Simulation summary

| Compound | Space group | Case | Method | Remark | E_f [eV] |
|---|---|---|---|---|---|
| Au7Sb3 | P-1, triclinic | neutral Au-on-Sb antisite (10-fold site), Au-rich environment, 30 atoms per supercell | DFT (r2SCAN) | - | 0.0 |
| BaITe | C2/m, monoclinic | neutral vacancy on the Ba sublattice, supercell size: 30 atoms, reference: pure elements | DFT (PBEsol) | - | 5.1 |
| Ca2Pd3AgAs4 | P-4m2 | neutral As-on-Ca antisite, 40-atom cell, from the pure elements | r2SCAN+D3(BJ)-ATM+SOC | doubtful: it includes the strain energy of another functional's geometry | 4.1 |
| B3CsH3 | Fm-3m, cubic | neutral vacancy on the H sublattice, supercell size: 28 atoms, reference: pure elements | WC | doubtful: it includes the strain energy of another functional's geometry | 2.3 |
| CoCuSn2 | P-6m2 | neutral Sn vacancy (next to 6 Co), 32-atom cell, from the pure elements | MACE-MPA-0 (machine-learned potential) | - | 3.1 |
| CaCuSb | P6_3/mmc, hexagonal | neutral vacancy on the Ca sublattice, supercell size: 24 atoms, reference: pure elements | DFT (PBEsol) | - | 3.3 |
| ordered W0.75Mo0.25S0.75Te1.25 | P1, triclinic | neutral vacancy on the W sublattice (site 1 of 3), supercell size: 24 atoms, reference: pure elements | rVV10 | - | 2.3 |
| ordered Ga1.5Al0.5NAs | Pm, monoclinic | neutral Al-on-As antisite (next to 4 Ga), supercell size: 32 atoms, reference: pure elements | DFT (PBEsol) | - | -0.6 |
| BrPZn2 | I-42d, tetragonal | neutral vacancy on the Zn sublattice, supercell size: 32 atoms, reference: pure elements | DFT-LDA | doubtful: it includes the strain energy of another functional's geometry | 1.8 |
| Al3CoTa2 | R-3m, rhombohedral | neutral vacancy on the Ta sublattice, supercell size: 24 atoms, reference: pure elements | PET-OMat-S (machine-learned potential) | - | 3.1 |
| Ag5Ge2O6 | P-31m, trigonal | neutral vacancy on the Ag sublattice (10-fold site), supercell size: 39 atoms, reference: pure elements | SG4 | doubtful: it includes the strain energy of another functional's geometry | -0.2 |
| InLaMgSr | F-43m, cubic | neutral Mg-on-La antisite, supercell size: 32 atoms, reference: pure elements | DFT (r2SCAN) | - | 0.9 |
| HfZr3 | Pmm2 | neutral Hf-on-Zr antisite (site 2 of 3), 32-atom cell, Zr-rich | r2SCAN+SOC | doubtful: it includes the strain energy of another functional's geometry | 0.0 |
| AgMg2Sc3 | P4/mmm, tetragonal | neutral interstitial H, supercell size: 24 atoms, reference: pure elements | hybrid DFT (HSE06) | doubtful: it includes the strain energy of another functional's geometry | -0.4 |
| B2 ZnZr | - | neutral interstitial O, Zr-rich environment, 32 atoms per supercell | DFT (r2SCAN) | - | -3.9 |
| Ga6P2AsSb3 | P1 | neutral Ga vacancy (site 6 of 6), 24-atom cell, from the pure elements | OFR2 | doubtful: it includes the strain energy of another functional's geometry | 2.4 |
| CSe3Ta3 | - | neutral Se-on-C antisite in a sheet, supercell size: 28 atoms, reference: pure elements | r2SCAN+D3(BJ) | - | 2.7 |
| ordered Cd0.5Zn0.5Sn3O4 | Pm, monoclinic | neutral vacancy on the Sn sublattice (site 6 of 6), supercell size: 32 atoms, reference: pure elements | HSE06+D3(BJ) | doubtful: it includes the strain energy of another functional's geometry | 2.2 |
| TaSn2S2Se4 | P3m1 | neutral Se vacancy (site 3 of 4), 36-atom cell, from the pure elements | SevenNet-l3i5 (machine-learned potential) | doubtful: it includes the strain energy of another functional's geometry | 0.8 |
| CaLa3Se4 | Pm-3m, cubic | neutral Ca-on-Se antisite (next to 6 La), supercell size: 32 atoms, reference: pure elements | PET-MAD-S 1.6 (machine-learned potential) | - | 7.7 |
| MgPb2S3 | Immm, orthorhombic | neutral S-on-Pb antisite, supercell size: 30 atoms, reference: pure elements | DFT-LDA | doubtful: it includes the strain energy of another functional's geometry | 3.0 |
| ordered Hg0.5Zn0.5S0.5Te0.5 | I2_12_12_1, orthorhombic | neutral native S interstitial, supercell size: 32 atoms, reference: pure elements | DFT (r2SCAN) | - | 1.1 |
| Al3InN6Sc2 | P-3m1, trigonal | neutral In-on-Sc antisite, supercell size: 48 atoms, reference: pure elements | DFT (PBEsol) | - | 4.9 |
| Ta2Nb5Rh | I4/mmm | neutral Rh-on-Nb antisite (next to 2 Nb, 2 Rh and 4 Ta), 32-atom cell, from the pure elements | PET-OMat-S (machine-learned potential) | - | -0.4 |
| Al4CuIr3 | P4/mmm, tetragonal | neutral interstitial N, supercell size: 32 atoms, reference: pure elements | DFT (PBEsol) | - | 0.7 |
| Au3Ba2GeZn4 | P-4m2, tetragonal | neutral Au-on-Zn antisite (site 1 of 3), supercell size: 30 atoms, reference: pure elements | hybrid DFT (HSE06) | doubtful: it includes the strain energy of another functional's geometry | 0.0 |
| Ga3Nb4Ta | C2/c, monoclinic | neutral vacancy on the Nb sublattice, supercell size: 32 atoms, reference: pure elements | optB88-vdW | doubtful: it includes the strain energy of another functional's geometry | 2.6 |
| Ag4Pt3 | R3, rhombohedral | neutral Pt-on-Ag antisite (site 1 of 2), Ag-rich environment, 28 atoms per supercell | DFT-LDA | doubtful: it includes the strain energy of another functional's geometry | -0.1 |
| Al3Ga2N6Sc | P3m1, trigonal | neutral vacancy on the N sublattice (site 6 of 6), supercell size: 36 atoms, reference: pure elements | DFT (r2SCAN) | - | 4.6 |
| CrNi14Ga | P4/mmm | neutral Ni vacancy (site 3 of 5), 32-atom cell, from the pure elements | GAM | doubtful: it includes the strain energy of another functional's geometry | 2.1 |
| Mg9AgIn2 | P4/mmm | neutral Ag-on-In antisite, 48-atom cell, from the pure elements | DFT (PBEsol) | - | 0.1 |
| AsB8N3P4 | Pmm2, orthorhombic | neutral vacancy on the B sublattice (site 2 of 6), supercell size: 64 atoms, reference: pure elements | SOGGA | doubtful: it includes the strain energy of another functional's geometry | 1.9 |